compound	symmetry	system	functional	remark	log10 of the equilibrium association constant K = [XY]/([X][Y]) in dilute solution at 100 °C (pair and free-solute concentrations per host atom)	log10 of the equilibrium association constant K = [XY]/([X][Y]) in dilute solution at 400 °C (pair and free-solute concentrations per host atom)
Cu	Fm3̄m	B-P pair (interstitial B and P on Cu's site), supercell size: 108 sites	RPBE on rescaled r2SCAN geometries	not checked against measurements; the lone B has another site of nearly the same energy; only an order of magnitude, with no vibrational entropy	7.3	4.4